Task: estimate the DFT-HSE06 result for an Y substitutional on Zr complexed with a vacant O site in baddeleyite (ZrO2).
Answer: (+/0) CTL above the VBM 3.87 eV, (+/0) CTL below the CBM 1.34 eV, (0/-) CTL above the VBM 4.47 eV and (0/-) CTL below the CBM 0.73 eV

Q: What does DFT-HSE06 give for Ga on Si's site next to Se on Si's site in diamond cubic Si in Fd-3m?
A: The (+/0) CTL above the VBM is 0.96 eV and the (+/0) CTL below the CBM is 0.19 eV.

Q: What does DFT-HSE06 give for an O interstitial in orthorhombic PbO?
A: The (2+/0) CTL above the VBM is 0.69 eV, the (2+/0) CTL below the CBM is 2.26 eV, the (0/2-) CTL above the VBM is 1.88 eV and the (0/2-) CTL below the CBM is 1.07 eV.

Task: estimate the r2SCAN with HSE06 band edges result for a Br substitutional on Se in HgBeSe2 in I-42d, No. 122.
Answer: (+/0) CTL above the VBM 1.85 eV and (+/0) CTL below the CBM 0.01 eV

Q: What does DFT-HSE06 give for antisite Al on the Te sublattice in YAlTeO6 in P-31c, No. 163?
A: The (0/2-) CTL above the VBM is 1.95 eV, the (0/2-) CTL below the CBM is 3.69 eV, the (2-/3-) CTL above the VBM is 2.45 eV and the (2-/3-) CTL below the CBM is 3.19 eV.

Task: estimate the r2SCAN with HSE06 band edges result for a Br substitutional on S in arsenopyrite FeAsS.
Answer: (+/0) CTL above the VBM 0.72 eV, (+/0) CTL below the CBM 0.56 eV, (0/-) CTL above the VBM 1.25 eV and (0/-) CTL below the CBM 0.03 eV

Q: What does DD-RSH-CAM give for K on Ba's site in BaZn3V2O8(OH)2 in R-3m (remark: further charges may be stable; By its imaginary polar vibration the perfect crystal would distort at 0 K, and these numbers are for the undistorted form)?
A: The (+/-) CTL above the VBM is 0.61 eV and the (+/-) CTL below the CBM is 6.06 eV.

Q: What does r2SCAN with HSE06 band edges give for an O substitutional on As in CdGaAsS in R3m, No. 160?
A: The (+/-) CTL above the VBM is 1.17 eV and the (+/-) CTL below the CBM is 0.22 eV.